Calculated properties

Q: What does r2SCAN meta-GGA give for ScTi2Al7 [Cmmm]?
A: The shear modulus is 83 GPa and the Young's modulus is 198 GPa.

Q: What does DFT (PBE) give for CeB4C2 [I4/mmm]?
A: The shear modulus is 189.1 GPa and the Young's modulus is 446 GPa.

Task: estimate the r2SCAN meta-GGA result for BaMo3O3N2 [P-4m2].
Answer: shear modulus 140 GPa and Young's modulus 348 GPa

Task: estimate the r2SCAN meta-GGA result for TiRu2Os3Al4 [R-3m].
Answer: shear modulus 120 GPa and Young's modulus 308 GPa

Q: What does r2SCAN meta-GGA give for La2Lu2Ni3O9 [C2/m]?
A: The shear modulus is 71.7 GPa and the Young's modulus is 186 GPa.

Task: estimate the r2SCAN meta-GGA result for InAl3Te6 [Cm].
Answer: shear modulus 10 GPa and Young's modulus 24 GPa

Task: estimate the r2SCAN meta-GGA result for AgSr2CuO4 [P4/mmm].
Answer: shear modulus 59 GPa and Young's modulus 151 GPa

Task: estimate the r2SCAN meta-GGA result for RhAsSe [Pca21].
Answer: shear modulus 91 GPa and Young's modulus 225 GPa

Q: What does r²SCAN+rVV10 give for matlockite-type BaClF [P4/nmm]?
A: The shear modulus is 22 GPa and the Young's modulus is 58 GPa.

Q: What does DFT (PBE) give for YZr2Cu4Si4 [Immm]?
A: The shear modulus is 75 GPa and the Young's modulus is 190 GPa.

Task: estimate the r²SCAN+U result for BaPbV2O6 [I4mm].
Answer: shear modulus 39.9 GPa and Young's modulus 98.9 GPa

Q: What does DFT (PBE) give for 2H-CoO2H?
A: The shear modulus is 76 GPa and the Young's modulus is 204 GPa.

Q: What does r2SCAN meta-GGA give for Ca2YTaO6 [P21/c]?
A: The shear modulus is 83 GPa and the Young's modulus is 212 GPa.

Task: estimate the r2SCAN meta-GGA result for cubic perovskite RbCdF3.
Answer: shear modulus 26 GPa and Young's modulus 70 GPa
Experimentally, RbCdF3 (Pm-3m) has a shear modulus of 25.7 GPa (cubic perovskite, 298 K, Hill average of single-crystal elastic constants, ultrasonic pulse).

Task: estimate the r2SCAN meta-GGA result for Mg2PbN [P63/mmc].
Answer: shear modulus 24 GPa and Young's modulus 65 GPa

Q: What does r2SCAN meta-GGA give for ScB3O6 [C2]?
A: The shear modulus is 26 GPa and the Young's modulus is 69 GPa.